Simulation summary

Formula; Space group; Case; Functional; Result; expt.
monoclinic Ga5As4Sb; Cm; (010)-oriented surface, 8.2 Å slab; PBEsol; surface energy per unit area 0.63 J m-2; -
trigonal CuZnO2; P3m1; neutral vacant oxygen site (VO) (next to 3 Cu and 1 Zn), 36-atom supercell, elemental reference states; LDA; formation enthalpy 2.40 eV; -
TaSiC2; P63mc; N substituting for C (next to 3 Si and 1 Ta), 1 in 16; PBE; "unit cell dimension a 3.195 angstrom; c-axis lattice parameter 11.19 angstrom; average of the 4 shortest interatomic distances from the doping site 2.011 angstrom; relative variation of the volume per atom -0.538 %"; -
orthorhombic Sc2AlN3; Cmc2_1; (100)-oriented surface, 16.0 Å slab; TPSS; ionization potential (IP) 2.59 eV; -
C40 TaSi2; P6422; (0001) surface, 6.6 Å film; PBEsol; E_vac − E_F 4.26 eV; TaSi2 (P6222): work function 4.71 eV (298 K)
tetragonal LiAg3; I4/mmm; -; WC; "density of states within about 0.2 eV of the Fermi energy 0.288 states/eV per atom; mean Fermi speed 10.77 10⁵ m/s"; -
SnO; Pmn21; sheet, 2 layers; LDA; electron affinity 3.40 eV; SnO (P4/nmm): electron affinity 3.8 eV (printed film about 4 nm thick, UPS)
WC-type WN; -; nitrogen-site oxygen (ON), biaxial ε_∥ = +0.8% on (0001), 25% O; revPBE; density of states within about 0.4 eV of the Fermi energy 0.480 states/eV per atom; -